DFT results

Calculations on HfMg2GeO6 [R3] (R3 chemical order, 100% hetero-pairs) with AM05 yield a calculated band gap Eg of 4.4 eV.